{"formula": "V2AlC", "sg": "P63/mmc", "case": "Au on Al's site", "xc": "r2SCAN", "μ(Au) [μ_B]": 0, "defect relaxation volume [Å3]": 3.9, "shortest gold-vanadium distance [angstrom]": 2.77, "shortest gold-aluminum distance [angstrom]": 2.84}